{"formula": "intermetallic RhCo2", "sg": "P-6m2", "case": "uniaxial [0001] strain of +2%, laterally clamped", "xc": "MACE-MPA-0 (machine-learned potential)", "strain energy [meV atom⁻¹]": 5.847, "uniaxial stress (+ tensile, − compressive) [GPa]": 7.407}
{"formula": "Hf3Nb5C2N6", "sg": "Amm2", "case": "+2% biaxial strain in the (001) plane", "xc": "GGA-PBE", "remark": "doubtful", "strain energy [meV atom⁻¹]": 14.23}
{"formula": "KBa4Sb3O", "sg": "I4/mcm", "case": "-1.5% biaxial strain in the (010) plane", "xc": "r²SCAN", "strain energy [meV atom⁻¹]": 2.873, "mean in-plane stress (negative in compression) [GPa]": -0.857}
{"formula": "monoclinic Li2ZrO3", "sg": "C2/c", "case": "+3% biaxial strain in the (001) plane, other dimensions held", "xc": "MACE-MPA-0+D3(BJ) (machine-learned potential)", "strain energy [meV atom⁻¹]": 14.10, "mean in-plane stress (negative in compression) [GPa]": 6.982}
{"formula": "L12 Pd3Au", "sg": "Pm-3m", "case": "(110) in-plane biaxial strain of -2%", "xc": "PET-OMAD-S (machine-learned potential)", "strain energy [meV atom⁻¹]": 8.288, "mean in-plane stress (negative in compression) [GPa]": -4.525}
{"formula": "otavite (CdCO3)", "sg": "R-3c", "case": "+0.75% biaxial strain in the (10-10) plane", "xc": "r²SCAN", "strain energy [meV atom⁻¹]": 0.413, "mean in-plane stress (negative in compression) [GPa]": 0.994}
{"formula": "intermetallic Ti2Nb5", "sg": "C2/m", "case": "(001)-plane biaxial strain: +2%, cell clamped out of plane", "xc": "MACE-MPA-0 (machine-learned potential)", "strain energy [meV atom⁻¹]": 12.44, "mean in-plane stress (negative in compression) [GPa]": 5.286}
{"formula": "AlAs (aluminum arsenide)", "case": "(001)-plane biaxial strain: +1.5%, cell clamped out of plane", "xc": "GFN1-xTB (tight binding)", "strain energy [meV atom⁻¹]": 4.249, "mean in-plane stress (negative in compression) [GPa]": 2.009}